Computed values

Crystal; Symmetry; Method; ΔH_mix relative to SnO₂ (Pa3̄) and SnS₂ (Pa3̄) [meV per atom]
SnSO; P2₁3, #198; vdW-DF3-opt1; 73.85